First-principles data

formula  case  theory  remark  result
amorphous In-Ga-Zn oxide (In:Ga:Zn = 1:1:2)  O vacancy (charge +2)  DFT-r2SCAN  not checked against measurements; a learned potential made the glass; with the core hole its sign may differ; some sites aren't minima in HSE06; most sites include a lasting rearrangement of the glass  scatter (1σ) of the initial-state O 1s binding-energy shift (among 35 sites, each averaged over the O within 4 Å of the defect, relative to the same atoms without it) 0.15 eV
InGaZnO$_4$ in a low-density amorphous state at 5.53 g/cm³  O vacancy holding one H (charge +1)  DFT-r2SCAN  not checked against measurements; a learned potential made the glass; with the core hole its sign may differ; some sites aren't minima in HSE06; some sites include a lasting rearrangement of the glass  scatter (1σ) of the initial-state O 1s binding-energy shift (among 24 sites, each averaged over the O within 4 Å of the defect, relative to the same atoms without it) 0.12 eV
amorphous In-Zn oxide (In:Zn = 2:1)  interstitial H (charge +1)  DFT-r2SCAN  not checked against measurements; a learned potential made the glass; with the core hole its sign may differ; some sites aren't minima in HSE06; some sites include a lasting rearrangement of the glass  scatter (1σ) of the initial-state O 1s binding-energy shift (among 32 sites, each averaged over the O other than a hydroxyl's within 4 Å of the defect, relative to the same atoms without it) 0.07 eV
amorphous In-Ga-Zn oxide (In:Ga:Zn = 3:1:1)  interstitial H (charge -1; with two electrons trapped on metals)  DFT-r2SCAN  not checked against measurements; a learned potential made the glass; with the core hole its sign may differ; most sites may ionize in a larger cell; some sites aren't minima in HSE06; most sites include a lasting rearrangement of the glass; most sites are probably less stable than at charge +1  scatter (1σ) of the initial-state O 1s binding-energy shift (among 33 sites, each averaged over the O other than a hydroxyl's within 4 Å of the defect, relative to the same atoms without it) 0.10 eV